Simulation summary

Ge3Si (P-4m2), +3% biaxial strain in the (001) plane
functional: r2SCAN
average volume per atom: 22.9 Å³/atom